We ran PET-OMAD-S+D3(BJ) (machine-learned potential) on BST50 (BaSrTi2O6) in Fm-3m and found that its V/N is 11.9 Å³/atom. When a (11-20) slab of InAlN2 in R3m (8.3 Å film) is calculated with GGA-PBE, the VBM depth below vacuum is 5.10 eV.